Computed values

| formula | space group | case | functional | remark | result |
|---|---|---|---|---|---|
| tantalum hemicarbide (Ta₂C) | P-3m1, #164 | chromium diffusing by the vacancy mechanism, on Ta's site, paired with a vacancy of Ta, rich limits set by the pure elements or spontaneous vacancies, ignoring other compounds | RPBE on r2SCAN geometries | the same calculation in r2SCAN missed its lab check; diffusion in real samples may be far faster | diffusion activation energy at the equilibrium vacancy concentration under Ta-rich conditions 7.93 eV; diffusion activation energy at the equilibrium vacancy concentration under C-rich conditions 6.94 eV |
| titanium nitride (TiN) | Fm-3m, #225 | hafnium diffusing by the vacancy mechanism, on Ti's site, paired with a vacancy of Ti, rich limits set by the pure elements or spontaneous vacancies, ignoring other compounds | optB86b-vdW on r2SCAN geometries | the same calculation in r2SCAN missed its lab check; diffusion in real samples may be far faster | diffusion activation energy at the equilibrium vacancy concentration under Ti-rich conditions 7.02 eV; diffusion activation energy at the equilibrium vacancy concentration under N-rich conditions 4.50 eV |
| tungsten (W) | Pm-3n, #223 | scandium diffusing by the vacancy mechanism, on W's site, paired with a vacancy of W | optB86b-vdW on r2SCAN geometries | the same calculation in r2SCAN missed its lab check on differences between solutes | activation energy of diffusion with equilibrium vacancies 6.38 eV; Q at fixed vacancy concentration 2.77 eV |
| niobium trialuminide (NbAl₃) | I4/mmm, #139 | germanium diffusing by the vacancy mechanism, on Al's site, paired with a vacancy of Al, rich limits set by the pure elements or spontaneous vacancies, ignoring other compounds | optB86b-vdW on r2SCAN geometries | the same calculation in r2SCAN missed its lab check; diffusion in real samples may be far faster | diffusion activation energy at the equilibrium vacancy concentration under Nb-rich conditions 2.26 eV; diffusion activation energy at the equilibrium vacancy concentration under Al-rich conditions 2.82 eV |